Calculated properties

PBEsol ΔSCF on r2SCAN+rVV10 geometries run on adsorbate-free Cu(100), surface Cu atom (bonded to 8 Cu, and to N of the adsorbate; 0.1 Å above the adsorbate-free surface's top heavy atom; one of 4 alike) beside intact adsorbed NO, adsorbate coverage of 0.99 per nm² finished: binding energy of the Cu 2p3/2 photoemission line (zero at the Fermi level, calibrated using one measured line) = 932.68 eV, Cu 2p3/2 core-level shift with respect to the substrate line = -0.13 eV